Simulation summary

Formula & Space group & System & Functional & Remark & Result \\
\hline
VReMoO$_8$ & No. 156 & - & vdW-DF2 & - & volume 16.2 Å³ per atom \\
MgRh2Si & Fm-3m & (110) surface, 4.2 Å film & HSE06 & - & work function 4.21 eV \\
RuPtP & F-43m & (110) surface, 11.8 Å film & r²SCAN+SOC & - & surface energy 1.83 J/m² \\
2H-CrS2 & P63/mmc & - & r²SCAN+rVV10 & - & lattice constant a 3.035 Å; lattice constant c 12.33 Å \\
Sc$_4$Rh$_5$In & No. 123 & (1 0 1) facet, 12.6 Å thin film & MACE-MPA-0 (machine-learned potential) & - & surface energy 1.83 J/m² \\
MnCoPtGa & No. 216 & (1 1 0) facet, 8.4 Å thin film & HSE06 & doubtful: it includes the strain energy of another functional's geometry & surface energy 1.66 J/m² \\
ordered In$_{0.625}$Ga$_{0.375}$Se$_{0.75}$S$_{0.25}$ & No. 156 & - & rVV10 & - & energy of formation -0.53 eV per atom \\
MnFe$_2$Ni$_3$ & No. 129 & (1 0 1) facet, 9.9 Å thin film & HSE06 & doubtful: it includes the strain energy of another functional's geometry & surface energy 1.64 J/m² \\